- NH2NH(ads) on Ru(0001) with an initial acetylacetonate coverage of 1.9 per nm², 1.59 nm² cell, acac: acetylacetonate: r2SCAN+rVV10//rev-vdW-DF2 (remark: the same calculation in rev-vdW-DF2 missed its lab check on clean surfaces; the clean surface's cell may differ in width) ΔE_ads relative to the clean surface (positive = weaker adsorption) 0.24 eV
- H2 adsorbed on Mo(321) precovered with 16.2 Si per nm², 1.11 nm² cell: rev-vdW-DF2 (remark: this method missed its lab check on clean surfaces; it may split as it lands; it binds differently on the clean surface) ΔE_ads relative to the clean surface (positive = weaker adsorption) 0.37 eV
- RhCp(CO)2 adsorbed on Rh(111) precovered with 10.2 O per nm², cell cross-section 1.57 nm^2: rev-vdW-DF2 (remark: this method missed its lab check on clean surfaces; it may split as it lands) ΔE_ads relative to the clean surface (positive = weaker adsorption) 0.89 eV
- CH2CH adsorbed on Ir(111) precovered with 7.8 CH per nm², 1.03 nm² cell: rev-vdW-DF2 (remark: this method missed its lab check on clean surfaces; an adsorbed state may be short-lived) ΔE_ads relative to the clean surface (positive = weaker adsorption) 0.42 eV